Q: What does TASK on r²SCAN geometries give for magnesium-doped GaAs (F-43m) with a dopant concentration of 8.1×10²⁰ atoms/cm³ (3.7% of the gallium replaced) (periodic dopants in charge state q = 0, undoped lattice parameters from r2SCAN, w/o SOC) (remark: not checked against measurements)?
A: The number of valence-band holes per acceptor is 1.

Task: estimate the PBEsol result for migration of the W(Rh)–v(Rh) pair in face-centered cubic elemental rhodium (path: the lowest for long-range travel).
Answer: migration energy barrier 2.30 eV

Q: What does r2SCAN give for the polar Pca2₁ phase of Hf0.5Zr0.5O2 with 6.25 cat.% Ga and compensating vacancies on 1.56% of O sites (coherent with the (001) plane of the polar phase at -3% biaxial strain, in its own most stable orientation, one SQS supercell (Hf15Zr15Ga2O63)) (remark: not checked against measurements)?
A: The energy referenced to the polar Pca21 film is -55.9 meV per formula unit.

Task: estimate the transition-state theory on r²SCAN+rVV10 result for the reaction Si2Cl6 → Si2Cl5* + Cl* at a full inhibitor layer of (dimethylamino)trimethylsilane (bound by SiMe3(NMe2) → SiC5H14N* + ½ H2; 2.0 per nm²) on clean tungsten (110) surface (cell footprint 1.48 nm², gas pressure set to 10 Pa) (remark: not checked against measurements; from a constrained structure, not a true saddle; other bonds change too; the inhibitors move aside, over an unknown barrier; the rate leaves out the wait in a deeper state, so may be far too fast; the top may be a constrained point on the way into the layer; with estimated vibrations).
Answer: log10 of the site-normalised net rate (s⁻¹) at 250 °C, parallel reactions not considered -9.4, log10 of the site-normalised net rate (s⁻¹) at 400 °C, parallel reactions not considered -7.5 and log10 of the site-normalised net rate (s⁻¹) at 550 °C, parallel reactions not considered -6.3

Task: estimate the r²SCAN+rVV10 result for wurtzite AlN with Zn on 12.5% of the cation sites and compensating vacancies on 4.17% of the N sites (stress-free, one quasi-random Al42Zn6N46 cell) (remark: this method missed its lab check).
Answer: ε∞ (E ⊥ c) 4.47 and ion-clamped dielectric constant parallel to c 4.74

Q: What does r2SCAN give for an O atom (bonded to 2 In and 1 Ga; 3.32 Å from the defect) at an O vacancy holding one H (charge -1; as H on metal; the missing O was bonded to 3 In and 1 Ga; nearest metals Ga at 2.0 Å, In at 2.3 Å, In at 2.3 Å, In at 2.8 Å and Zn at 3.5 Å) in amorphous oxide with a metal composition of In:Ga:Zn = 3:2:1 (remark: such values missed their lab check; a learned potential made the glass; it may ionize in a larger cell; metals trap two of the electrons, and in HSE06 such forms are almost never as stable as charge +1; includes a lasting rearrangement of the glass)?
A: The ¹⁷O C_Q is 5.75 MHz and the quadrupolar asymmetry parameter ηQ is 0.35.

Task: estimate the RPBE ΔSCF on r²SCAN+rVV10 geometries result for an N atom (bonded to N) of intact adsorbed N2 on bare Ir(111) (coverage 0.98 per nm²) (remark: not checked against measurements).
Answer: change in N 1s binding energy from that of N bonded to N in N2 vapour, after adding the surface's pre-adsorption work function -5.52 eV

Q: What does HSE06 on r²SCAN+rVV10 geometries give for Ca-substituted wurtzite Al0.75Sc0.25N, 6.25% on cation sites, with 2.08% of N sites vacant to compensate (zero pressure, single Al33Sc12Ca3N47 SQS realization, lowest switching path found with all atoms free to move independently, 48 f.u.) (remark: not checked against measurements)?
A: The ferroelectric switching barrier is 62.5 meV per formula unit.

Q: What does ωB97X-D3(BJ) give for the homogeneous gas-phase silylation step CuI + SiH4 → Cu(SiH3) + HI?
A: The reaction entropy change ΔS at 298 K and a pressure of 1 bar is 11.0 J/(mol K) and the vibrational zero-point term in ΔrH is -6.2 kJ/mol.

Q: What does ωB97X-D3(BJ) give for the gas-phase reaction of Ni(CO)3 with H2O giving the oxidative-addition product NiH(OH)(CO)3?
A: The Hirshfeld charge on Ni in the product is 0.04 e.

Task: estimate the HSE06 on r²SCAN geometries result for an O atom (bonded to 2 In and 1 Zn; to 3 In and 1 Zn without the defect; 3.34 Å from the defect) at an O vacancy (charge 0; the missing O was bonded to 3 In and 1 Zn; nearest metals In at 1.9 Å, In at 2.0 Å, In at 2.4 Å, Zn at 2.7 Å and Ga at 3.6 Å) in amorphous In-Ga-Zn oxide (In:Ga:Zn = 4:1:1) (remark: such values missed their lab check; a learned potential made the glass; it may ionize in a larger cell).
Answer: ¹⁷O C_Q 6.04 MHz

Task: estimate the PBE0-D3(BJ)//ωB97X-D3(BJ) result for the gas-phase dissociative electron attachment e⁻ + IrOBr2 → IrBr2 + O⁻ (remark: not checked against measurements).
Answer: thermochemical reaction threshold ΔE(0 K) 2.91 eV

Q: What does LDA give for ZrO2 in the tetragonal P42/nmc structure with Lu replacing 6.25% of the cations, charge-balanced by vacancies on 1.56% of the O sites (coherent with the (111) plane of the polar phase at -2% biaxial strain, in its own most stable orientation, one SQS supercell (Zr30Lu2O63)) (remark: the same calculation in r2SCAN+rVV10 missed its lab check)?
A: The orientationally averaged static dielectric constant, clamped cell is 35.5, the static ε^S33 in the film frame, fourfold axis at ~55° to the film normal is 42.7, the smallest principal value of εr^S (static) is 22.7, the middle principal static relative permittivity at fixed strain is 33.3 and the maximum principal static dielectric constant, strain-clamped is 50.5.

Task: estimate the r²SCAN+rVV10 result for O3 on the bare In0.5Ga0.5As(110) surface (coverage 0.69 per nm², reacted: split into O2 (on As and Ga) and O (on As and Ga), 1 O-O bond opened) (remark: this method missed its lab check; the alloy is an ordered stand-in; other products may be lower).
Answer: reactive chemisorption energy, gas-phase reference (negative = exothermic) -4.82 eV

Task: estimate the a collision-limit estimate on CCSD(T)//PBE0-D3(BJ) with Lindemann falloff result for the gas-phase reaction CH3C(CH3)NCCH → CH3CNCCH + CH3 (remark: not checked against measurements).
Answer: log10 of the upper limit to the rate constant in s⁻¹ at 300 °C in 100 Pa of N2 -16.5

Task: estimate the a collision-limit estimate on ωB97M-V//PBE0-D3(BJ) result for the gas-phase reaction NBr3 → NBr2 + Br (remark: not checked against measurements).
Answer: common logarithm of an upper bound on the high-pressure-limit rate constant in s⁻¹ at 200 °C 5.0, common logarithm of an upper bound on the high-pressure-limit rate constant in s⁻¹ at 300 °C 7.1 and common logarithm of an upper bound on the high-pressure-limit rate constant in s⁻¹ at 400 °C 8.5